Calculated properties

r2SCAN+rVV10 run on SnAlMo₃Nb₃ (201) [Pmm2] finished: E_surf = 2.72 J/m²